{"compound": "Mg3TaPt12", "space_group": "P4/mmm", "method": "DFT (r2SCAN)", "reflectivity (450 nm) [%]": 62, "reflectivity (550 nm) [%]": 66, "reflectivity (633 nm) [%]": 65, "reflectivity (650 nm) [%]": 64}
{"compound": "BaCaSn", "space_group": "P-62m", "method": "DFT (r2SCAN)", "reflectivity (450 nm) [%]": 40, "reflectivity (550 nm) [%]": 48, "reflectivity (633 nm) [%]": 49, "reflectivity (650 nm) [%]": 49}
{"compound": "BaPd2Ge3", "space_group": "Cmcm", "method": "DFT (r2SCAN)", "reflectivity (450 nm) [%]": 46, "reflectivity (550 nm) [%]": 52, "reflectivity (633 nm) [%]": 55, "reflectivity (650 nm) [%]": 56}
{"compound": "WRu3", "space_group": "Pmmn", "method": "DFT (r2SCAN)", "reflectivity (450 nm) [%]": 63, "reflectivity (550 nm) [%]": 62, "reflectivity (633 nm) [%]": 63, "reflectivity (650 nm) [%]": 64}
{"compound": "CaPd8Ga4", "space_group": "I4/mmm", "method": "DFT (r2SCAN)", "reflectivity (450 nm) [%]": 54, "reflectivity (550 nm) [%]": 55, "reflectivity (633 nm) [%]": 58, "reflectivity (650 nm) [%]": 60}
{"compound": "Pd4Au4Zn", "space_group": "I4/mmm", "method": "DFT (r2SCAN)", "reflectivity (450 nm) [%]": 50, "reflectivity (550 nm) [%]": 57, "reflectivity (633 nm) [%]": 61, "reflectivity (650 nm) [%]": 62}
{"compound": "Mg3Rh3Zn2B", "space_group": "P-62m", "method": "DFT (r2SCAN)", "reflectivity (450 nm) [%]": 51, "reflectivity (550 nm) [%]": 48, "reflectivity (633 nm) [%]": 52, "reflectivity (650 nm) [%]": 53}
{"compound": "AgAl5", "space_group": "Pmmm", "method": "DFT (r2SCAN)", "reflectivity (450 nm) [%]": 84, "reflectivity (550 nm) [%]": 82, "reflectivity (633 nm) [%]": 83, "reflectivity (650 nm) [%]": 83}